Computed values

## gaseous Ti(C5Me5)(OMe)⁻, doublet, anion of: methoxo(pentamethylcyclopentadienyl)titanium
ωB97M-V//ωB97X-D3(BJ) results
remark: a ground state's spin is unsure; more diffuse functions might bind the anion more
relative electronic energy of the quartet state (doublet = 0): 0.23 eV

## gaseous LaCp⁻, doublet, anion of: (cyclopentadienyl)lanthanum
B2GP-PLYP-D3(BJ)//ωB97X-D3(BJ) results
remark: spin-contaminated
relative electronic energy of the quartet state (doublet = 0): 0.49 eV

## gaseous RhMe⁺, doublet, cation of: methylrhodium
B2GP-PLYP-D3(BJ)//ωB97X-D3(BJ) results
remark: spin-contaminated
relative electronic energy of the quartet state (doublet = 0): 0.11 eV

## gaseous WMe4⁻, doublet, anion of: tetramethyltungsten
B2GP-PLYP-D3(BJ)//ωB97X-D3(BJ) results
relative electronic energy of the quartet state (doublet = 0): 0.44 eV

## gaseous RhCl(CO)⁺, doublet, cation of: carbonylchlororhodium
r2SCAN-D4//ωB97X-D3(BJ) results
remark: an electronic state is unsure
relative electronic energy of the quartet state (doublet = 0): 0.42 eV

## gaseous TiCl2(NH3)⁻, doublet, anion of: amminedichlorotitanium
B2GP-PLYP-D3(BJ)//ωB97X-D3(BJ) results
remark: a ground state's spin is unsure
relative electronic energy of the quartet state (doublet = 0): 0.11 eV

## gaseous RuF3(OH)⁺, doublet, cation of: trifluoro(hydroxo)ruthenium
PBE0-D3(BJ)//ωB97X-D3(BJ) results
relative electronic energy of the quartet state (doublet = 0): 0.23 eV

## gaseous MoOCl(OH)⁻, doublet, anion of: chloro(hydroxo)oxomolybdenum
ωB97M-V//ωB97X-D3(BJ) results
relative electronic energy of the quartet state (doublet = 0): 0.37 eV